Calculated properties

| Crystal | Symmetry | Theory | Isotropic Migdal–Eliashberg critical temperature [K] |
|---|---|---|---|
| cubic Sn$_4$Rh$_4$Ca$_3$ | I-43m | isotropic Eliashberg theory in PBEsol | 0.0 |
| tetragonal HgSrRa | I4mm | isotropic Eliashberg theory in PBEsol | 0.1 |
| LiRh2Sn | Fm-3m | isotropic Eliashberg theory in PBEsol | 0.0 |
| rhombohedral AuBa$_3$ | R-3m | isotropic Eliashberg theory in PBEsol | 0.0 |